DFT results

1. rock-salt ZrS: DFT-PBE (remark: doubtful) average DOS within approximately ±0.2 eV of the Fermi level 0.677 states/eV per atom, mean magnitude of the group velocity on the Fermi surface 8.012 10⁵ m/s
2. TaSi3C4 [Pm], at 3 GPa: GFN1-xTB (tight binding) average DOS within approximately ±0.2 eV of the Fermi level 0.346 states/eV per atom
3. PdIn [Pm-3m], at 9 GPa: DFT-r2SCAN average DOS within approximately ±0.2 eV of the Fermi level 0.291 states/eV per atom, mean magnitude of the group velocity on the Fermi surface 11.62 10⁵ m/s
4. CdGa2Bi2 [Cmmm]: r²SCAN+D3(BJ) average DOS within approximately ±0.2 eV of the Fermi level 0.462 states/eV per atom
5. SiC [P-6m2]: AM05 average DOS within approximately ±0.2 eV of the Fermi level 0.289 states/eV per atom, mean magnitude of the group velocity on the Fermi surface 10.78 10⁵ m/s, relative total energy (P3m1 phase taken as zero) 1205 meV atom⁻¹
6. SnGe3 [R3m], +2% biaxial strain in the (11-20) plane: PBE+D3(BJ) average DOS within approximately ±0.2 eV of the Fermi level 0.079 states/eV per atom, energy relative to the unstrained structure 7.167 meV atom⁻¹, average in-plane stress (σxx + σyy)/2 (tensile > 0) 2.111 GPa
7. 1T-TaSe2 [P-3m1]: rev-vdW-DF2 average DOS within approximately ±0.2 eV of the Fermi level 0.514 states/eV per atom, mean magnitude of the group velocity on the Fermi surface 5.324 10⁵ m/s
8. TmAg2B2C [I4/mmm], on the lattice of TmNi2B2C: DFT-PBE average DOS within approximately ±0.2 eV of the Fermi level 1.257 states/eV per atom, spin polarization P close to the Fermi level -78.41 %, highest spin magnetic moment among all atomic sites 1.357 μB